Computed values

According to DFT-r2SCAN, cubic YMgRhCu [F-43m, No. 216] has a ΔH_f of -0.41 eV/atom. According to r2SCAN+rVV10, monoclinic BaScTe3 [C2/m, No. 12] has an average QTAIM charge of Ba of 1.42 e, an average QTAIM charge of Sc of 1.68 e and an average QTAIM charge of Te of -1.03 e.